Relaxed structures from a DFT study of the reaction H* + H* → H2(g) (recombinative desorption) at two bonded surface atoms (Al-H and As-H) on otherwise clean GaAs(110)

They can include metastable forms and reference structures, such as a clean host or a free molecule. Learned potentials proposed many of the starting structures, and made any amorphous part.

A slab (AlAs30Ga29H14), relaxed in r2SCAN+rVV10 with the first 24 atoms held:
74
Lattice="11.9806 0 0 0 11.2954 0 0 0 22.5" pbc="T T F"
H 0 0.529 6.033
H 3.994 0.529 6.033
H 7.987 0.529 6.033
H 1.997 3.73 6
H 5.99 3.73 6
H 9.984 3.73 6
H 0 6.176 6.033
H 3.994 6.176 6.033
H 7.987 6.176 6.033
H 1.997 9.378 6
H 5.99 9.378 6
H 9.984 9.378 6
As 0 1.412 7.282
As 3.994 1.412 7.282
As 7.987 1.412 7.282
Ga 1.997 2.824 7.282
Ga 5.99 2.824 7.282
Ga 9.984 2.824 7.282
As 0 7.06 7.282
As 3.994 7.06 7.282
As 7.987 7.06 7.282
Ga 1.997 8.472 7.282
Ga 5.99 8.472 7.282
Ga 9.984 8.472 7.282
Ga 4.003 5.573 9.244
Ga 7.984 5.571 9.24
Ga 11.976 5.573 9.24
Ga -0.001 11.219 9.242
Ga 3.994 11.214 9.228
Ga 7.986 11.224 9.244
As 1.998 4.168 9.287
As 5.992 4.154 9.301
As 9.983 4.159 9.295
As 1.996 9.805 9.295
As 5.992 9.805 9.296
As 9.981 9.811 9.289
As 3.999 1.333 11.23
Ga 1.988 2.736 11.246
As 7.986 1.317 11.266
As 11.975 1.317 11.267
Ga 9.977 2.742 11.271
Ga 6.006 2.75 11.29
As 3.997 6.956 11.276
As 7.994 6.959 11.265
As 11.97 6.967 11.26
Ga 1.996 8.373 11.26
Ga 5.997 8.377 11.264
Ga 9.979 8.396 11.26
As 1.992 4.204 13.222
Ga 4.006 11.186 13.21
As 6.001 4.113 13.301
As 9.972 4.158 13.278
Ga 4.046 5.577 13.341
Ga 7.959 5.58 13.323
Ga 11.956 5.599 13.319
As 1.991 9.814 13.258
As 6.016 9.815 13.263
As 9.965 9.834 13.251
Ga 11.972 11.234 13.322
Ga 7.98 -0.001 13.359
Ga 1.827 2.419 14.803
Ga 2.003 7.967 14.812
Ga 5.995 7.973 14.828
Ga 9.977 7.994 14.808
Ga 9.948 2.326 14.867
As 4.029 1.438 15.133
Al 6.178 2.777 15.372
As 7.99 1.124 15.52
As 11.95 1.123 15.513
As 3.995 6.79 15.496
As 7.994 6.791 15.482
As 11.975 6.8 15.475
H 3.82 0.477 16.278
H 6.021 3.689 16.659

A slab (AlAs30Ga29H12), relaxed in r2SCAN+rVV10 with the first 24 atoms held:
72
Lattice="11.9806 0 0 0 11.2954 0 0 0 22.5" pbc="T T F"
H 0 0.529 6.033
H 3.994 0.529 6.033
H 7.987 0.529 6.033
H 1.997 3.73 6
H 5.99 3.73 6
H 9.984 3.73 6
H 0 6.176 6.033
H 3.994 6.176 6.033
H 7.987 6.176 6.033
H 1.997 9.378 6
H 5.99 9.378 6
H 9.984 9.378 6
As 0 1.412 7.282
As 3.994 1.412 7.282
As 7.987 1.412 7.282
Ga 1.997 2.824 7.282
Ga 5.99 2.824 7.282
Ga 9.984 2.824 7.282
As 0 7.06 7.282
As 3.994 7.06 7.282
As 7.987 7.06 7.282
Ga 1.997 8.472 7.282
Ga 5.99 8.472 7.282
Ga 9.984 8.472 7.282
Ga 0 5.573 9.242
Ga 3.993 5.573 9.242
Ga 7.988 5.573 9.242
Ga 0 11.222 9.242
Ga 3.994 11.222 9.242
Ga 7.987 11.222 9.242
As 1.997 4.161 9.292
As 5.99 4.162 9.292
As 9.984 4.161 9.292
As 1.997 9.809 9.292
As 5.99 9.809 9.292
As 9.984 9.809 9.292
As 0 1.316 11.268
As 3.994 1.316 11.268
As 7.987 1.316 11.267
Ga 1.997 2.738 11.261
Ga 5.99 2.741 11.261
Ga 9.984 2.738 11.261
As 0 6.963 11.267
As 3.993 6.964 11.266
As 7.988 6.964 11.266
Ga 1.996 8.387 11.26
Ga 5.99 8.386 11.259
Ga 9.985 8.387 11.26
As 1.997 4.172 13.256
As 5.99 4.171 13.263
As 9.984 4.172 13.256
Ga 0 5.593 13.332
Ga 3.994 5.594 13.328
Ga 7.988 5.594 13.328
As 1.998 9.821 13.254
As 5.991 9.819 13.255
As 9.983 9.821 13.254
Ga 0 11.241 13.333
Ga 3.995 11.242 13.335
Ga 7.986 11.242 13.335
Ga 1.996 2.341 14.826
Al 5.99 2.332 14.826
Ga 9.985 2.341 14.827
Ga 1.997 7.99 14.822
Ga 5.99 7.988 14.823
Ga 9.984 7.99 14.821
As 3.988 1.148 15.492
As 7.993 1.148 15.492
As 0 1.152 15.49
As 0 6.8 15.487
As 3.993 6.798 15.486
As 7.987 6.798 15.486
